Bi on Pd's site in amorphous Pd78Cu6Si16, mean over sites by RPBE on r2SCAN geometries (remark: not checked against measurements; a learned potential made the glass; only 2 sites gave a value; sites were chosen for an easy hop of the host's atom) -> impurity–vacancy binding energy with a neighboring V_Pd (positive values mean attraction) 0.26 eV, migration barrier into a neighboring Pd vacancy 0.45 eV
β-Si3N4(0001) terminated with 6.0 NH2 and 6.0 NH groups per nm², reaction N-GaMe2* + NH3 → N-GaMe(NH2)* + CH4 (co-reactant's ligand exchange; following N-H* + GaMe3 → N-GaMe2* + CH4; the grafted Ga is bonded to one N and one NH2 of the surface), 1.50 nm² surface cell by transition-state theory on ωB97M-V//r2SCAN+rVV10 (remark: r2SCAN+rVV10 missed its lab check on barriers) -> base-10 logarithm of the rate constant (s⁻¹) at 300 °C, with the adsorbed state as the initial state -0.1, base-10 logarithm of the rate constant (s⁻¹) at 400 °C, with the adsorbed state as the initial state 2.0
the gas-phase dissociation P(OH)2 → P(OH) + OH by CCSD(T)//ωB97X-D3(BJ) (remark: not checked against measurements) -> bond dissociation energy at 0 K 4.03 eV
the aqueous cleavage of the Si-Ge bond of Si(OSiH3)3-GeH3 (a cluster model of SiGe under its native oxide) by OH⁻, 3 further explicit waters, etchant at 1 mol/L, associative path by LC-ωPBE-D3(BJ)/SMD//B3LYP-D4 (remark: this method missed its lab check) -> ΔG(separated reactants → reactant complex) at 25 °C 38.3 kJ/mol, Gibbs free energy of the first transition state (Si-O bond formation) relative to the separated reactants at 25 °C 52.0 kJ/mol, relative free energy ΔG of the adduct IM1 at 25 °C (separated reactants taken as zero) 7.9 kJ/mol, Gibbs energy at 25 °C of the second transition state, where the silicon–germanium bond breaks, referenced to infinitely separated reactants 27.9 kJ/mol, ΔG of the second intermediate vs. separated reactants (bond broken, new group bound to the center, 25 °C) -17.4 kJ/mol, ΔG‡ for H transfer via TS3 measured from the separated reactants at 25 °C -12.6 kJ/mol